First-principles data

[PET-OMat-S (machine-learned potential)] ordered AlP₀.₇₅As₀.₂₅ (space group R3m, no. 160), neutral arsenic self-interstitial (Asᵢ), 48-atom supercell, elemental reference states: formation energy = 3.38 eV
[PET-OMAD-S (machine-learned potential)] NbMoS₂Se₂ (space group P3m1, no. 156), neutral selenium-site vacancy (VSe) (site 1 of 4), 36-atom supercell, elemental reference states (remark: doubtful: it includes the strain energy of another functional's geometry): formation energy = 3.14 eV
[MACE-MPA-0 (machine-learned potential)] Si3GeSn2 (space group P3m1), neutral Si-on-Sn antisite (next to 3 Ge and 1 Si), 24-atom cell, from the pure elements: formation energy = -0.03 eV
[DFT-PBE] ScInGa2O6 (space group P3m1), neutral O vacancy (next to 1 Ga and 3 In), 30-atom cell, from the pure elements (remark: doubtful: it includes the strain energy of another functional's geometry): formation energy = 4.20 eV
[DFT-PBE] K3Ta2NbO9 (space group P4/mmm), neutral O vacancy (site 1 of 4), 30-atom cell, from the pure elements (remark: doubtful: it includes the strain energy of another functional's geometry): formation energy = 6.21 eV
[PET-OMat-S (machine-learned potential)] RuAl (space group R3̄m, no. 166), neutral ruthenium-on-aluminum antisite (RuAl), (111) biaxial strain ε = -1.5%, 32-atom cell, Ru-rich limit: formation energy = 0.63 eV
[DFT-PBE] Se (space group P3₁21, no. 152), neutral hydrogen interstitial (Hᵢ), 27-atom supercell, elemental reference states (remark: doubtful: it includes the strain energy of another functional's geometry): formation energy = 1.19 eV
[PBE+D3(BJ)] NbWS₄ (space group R3m, no. 160), neutral sulfur-on-tungsten antisite (SW), 24-atom supercell, elemental reference states: formation energy = 5.83 eV
[r2SCAN+D3(BJ)] TaMoSe₄ (space group P6̄m2, no. 187), neutral selenium-site vacancy (VSe) (next to 3 Ta), 24-atom supercell, elemental reference states: formation energy = 3.03 eV
[SevenNet-l3i5 (machine-learned potential)] LuScTa2O8 (space group C2), neutral Ta vacancy (site 1 of 2), 24-atom cell, from the pure elements: formation energy = 16.22 eV
[DFT (LDA)] gray As (space group R3̄m, no. 166), neutral hydrogen interstitial (Hᵢ), 32-atom supercell, elemental reference states (remark: doubtful: it includes the strain energy of another functional's geometry): formation energy = 0.86 eV
[DFT-r2SCAN] Ga2AlPAs2 (space group Imm2), neutral P vacancy, 30-atom cell, from the pure elements (remark: doubtful: it includes the strain energy of another functional's geometry): formation energy = 4.34 eV
[DFT-PBE] ordered Ge₀.₂₅Si₀.₇₅O₂ (space group C2, no. 5), neutral silicon-site vacancy (VSi) (site 2 of 2), 24-atom supercell, elemental reference states (remark: doubtful: it includes the strain energy of another functional's geometry): formation energy = 15.52 eV
[DFT-PBEsol] HfGeO4 (space group C2/c), neutral Hf vacancy, 24-atom cell, from the pure elements (remark: doubtful: it relaxed to a cell whose proportions differ from the given one's by over 8%): formation energy = 15.83 eV
[DFT-PBE] ZnAg₃ (space group Cmmm, no. 65), neutral silver-site vacancy (VAg) (next to 10 Ag and 2 Zn), zinc-rich, 32 atoms/cell: formation energy = 0.62 eV
[DFT (LDA)] ordered Si₀.₅Ge₀.₂₅Sn₀.₂₅ (space group Pmm2, no. 25), neutral tin self-interstitial (Snᵢ), 32-atom supercell, elemental reference states: formation energy = 3.64 eV
[DFT (LDA)] ordered W₀.₅Mo₀.₅S₀.₅Te₁.₅ (space group P3m1, no. 156), neutral sulfur-on-tungsten antisite (SW), 24-atom supercell, elemental reference states: formation energy = 3.97 eV
[DFT-PBE] WGeSi (space group I4mm, no. 107), neutral tungsten-site vacancy (VW), referenced to the elemental phases, 27 atoms per supercell, biaxial ε_∥ = -1% in (001): formation energy = 2.04 eV
[rev-vdW-DF2] ordered Hf₀.₅Ti₀.₅Se₂ (space group P3̄m1, no. 164), neutral hafnium-site vacancy (VHf), 24-atom supercell, elemental reference states (remark: doubtful: it includes the strain energy of another functional's geometry): formation energy = 6.42 eV
[DFT-PBE] rock salt PbTe, neutral hydrogen interstitial (Hᵢ), tellurium-rich, 32 atoms/cell (remark: doubtful: it includes the strain energy of another functional's geometry): formation energy = 1.58 eV
[rev-vdW-DF2] Pt5S2Se8 (space group P1), neutral S vacancy (site 1 of 2), 30-atom cell, from the pure elements (remark: doubtful: it includes the strain energy of another functional's geometry): formation energy = 2.22 eV
[PET-OMat-S (machine-learned potential)] MgGeCS (space group Pmm2, no. 25), neutral sulfur-site vacancy (VS), 32-atom supercell, elemental reference states: formation energy = 2.63 eV
[DFT-PBE] ordered W₀.₅Mo₀.₅S₁.₅Se₀.₅ (space group P3m1, no. 156), neutral sulfur-site vacancy (VS) (site 6 of 6), 36-atom supercell, elemental reference states (remark: doubtful: it includes the strain energy of another functional's geometry): formation energy = 3.01 eV
[DFT-r2SCAN] HfSSe, neutral selenium-on-sulfur antisite (SeS) (site 1 of 3) in a sheet, 27-atom supercell, elemental reference states (remark: doubtful: it includes the strain energy of another functional's geometry): formation energy = 0.46 eV
[LAK] La4Sb3 (space group I-43d), neutral B interstitial, 28-atom cell, La-rich (remark: doubtful: it includes the strain energy of another functional's geometry): formation energy = 1.75 eV
[MACE-MPA-0+D3(BJ) (machine-learned potential)] CdCl2-type CdBr2 (space group R-3m), neutral Br interstitial, 36-atom cell, Br-rich: formation energy = 1.22 eV
[PET-OMAD-S (machine-learned potential)] Ga₃AsSb₂ (space group I4̄m2, no. 119), neutral arsenic-on-antimony antisite (AsSb), 30-atom supercell, elemental reference states: formation energy = -0.33 eV
[DFT-PBEsol] ordered Sn₀.₂₅Si₀.₂₅Ge₀.₅ (space group P4̄m2, no. 115), neutral silicon-site vacancy (VSi), 32-atom supercell, elemental reference states (remark: doubtful): formation energy = 2.11 eV
[MACE-MPA-0 (machine-learned potential)] SrTiGeO₅ (space group P2₁/c, no. 14), neutral strontium-site vacancy (VSr), 32-atom supercell, elemental reference states: formation energy = 8.90 eV
[WC] ordered Mg₀.₇₅Zn₀.₂₅O (space group R3̄m, no. 166), neutral magnesium-site vacancy (VMg) (site 1 of 2), 32-atom supercell, elemental reference states (remark: doubtful: it includes the strain energy of another functional's geometry): formation energy = 8.23 eV
[MACE-MPA-0 (machine-learned potential)] HfSn₂GeO₈ (space group Immm, no. 71), neutral oxygen-site vacancy (VO) (next to 1 Hf and 2 Sn), 24-atom supercell, elemental reference states: formation energy = 4.32 eV
[DFT-PBE] HfSiC₂ (space group R3m, no. 160), neutral carbon-site vacancy (VC) (next to 3 Hf and 1 Si), 28-atom supercell, elemental reference states: formation energy = 1.13 eV